Simulation summary

HfSnO4 (space group I41md, no. 109) by DFT-r2SCAN → lattice constant a 6.779 Å, lattice constant c 6.429 Å, crystal density 8.122 g/cc, mean nearest-neighbour (NN) spacing 2.066 Å, closest atom–atom distance 2.065 Å
WNbS2Se2 (space group P-6m2, no. 187), substitutional As on the Se site (AsSe), x_As = 25% by PBE+D3(BJ) → lattice constant a 3.212 Å, lattice constant c 12.72 Å, ⟨dNN⟩ (dopant site, 3-fold coordination) 2.779 Å, per-atom volume change ΔV/V0 -1.113 %
ZrTiSn2S8 (space group P3m1, no. 156) by PBE+D3(BJ) → lattice constant a 3.590 Å, lattice constant c 22.80 Å
PtHgSn (space group F-43m, no. 216), substitutional Ga on the Pt site (GaPt), site fraction 1/8 by DFT-PBEsol → lattice constant a 6.415 Å, ⟨dNN⟩ (dopant site, 8-fold coordination) 2.820 Å, per-atom volume change ΔV/V0 0.935 %
Ti2TaVSi4 (space group Pmm2, no. 25), substitutional Nb on the vanadium site (Nb_V), site fraction 1/4 by DFT-PBE → lattice constant a 3.540 Å, b lattice parameter 7.489 Å, lattice constant c 4.458 Å, ⟨dNN⟩ (dopant site, 12-fold coordination) 2.820 Å, per-atom volume change ΔV/V0 1.212 %
ordered TiCl1.5Br1.5, substitutional Sn on the Ti site (SnTi) in a sheet, site fraction 1/8 by DFT-PBE → lattice constant a 6.508 Å, thickness between the outermost atoms 3.096 Å, ⟨dNN⟩ (dopant site, 6-fold coordination) 2.858 Å, areal strain based on area per atom 4.953 %
MgCd2Se3 (space group P21, no. 4), substitutional Cu on the Mg site (CuMg), site fraction 1/4 by DFT-r2SCAN → lattice constant a 4.304 Å, b lattice parameter 6.966 Å, lattice constant c 11.19 Å, ⟨dNN⟩ (dopant site, 4-fold coordination) 2.433 Å, per-atom volume change ΔV/V0 -1.952 %
Li4SrSe2I2 (space group P4/mmm, no. 123) by DFT-PBEsol → lattice constant a 4.686 Å, lattice constant c 11.26 Å
ordered WSe0.25Te1.75 (space group P3m1, no. 156) by rev-vdW-DF2 → lattice constant a 3.506 Å, lattice constant c 27.98 Å
Ga3NPAs (space group P3m1, no. 156) by DFT-PBEsol → lattice constant a 3.688 Å, lattice constant c 9.118 Å
zinc-blende ZnTe by DFT-PBEsol → lattice constant a 6.069 Å, crystal density 5.735 g/cc, mean nearest-neighbour (NN) spacing 2.628 Å, mean interatomic distance between zinc and its 4 nearest neighbouring atoms 2.628 Å; vs measured: a = 6.102 Å (300 K), density = 5.72 g/cm³
CsSrGa4H4 (space group P2/m, no. 10) by DFT-PBEsol → lattice constant a 5.426 Å, b lattice parameter 4.381 Å, lattice constant c 7.573 Å
magnesium aluminate spinel (space group Fd-3m, no. 227) by DFT-PBE → lattice constant a 8.166 Å; vs measured: a = 8.09 Å
2H-silicon carbide (space group P63mc, no. 186), substitutional P on the C site (PC), site fraction 1/24 by DFT-r2SCAN → lattice constant a 3.097 Å, lattice constant c 5.095 Å, ⟨dNN⟩ (dopant site, 4-fold coordination) 2.158 Å, per-atom volume change ΔV/V0 2.401 %
Cd2Sn3O8 (space group C2/m, no. 12) by DFT-r2SCAN → lattice constant a 10.94 Å, b lattice parameter 6.327 Å, lattice constant c 5.387 Å, crystal density 6.620 g/cc, mean nearest-neighbour (NN) spacing 2.087 Å, β (conventional cell) 107.5 deg
Sn2GeSi5 (space group Cmm2) by DFT-r2SCAN → lattice constant a 8.088 Å, b lattice parameter 8.110 Å, lattice constant c 5.781 Å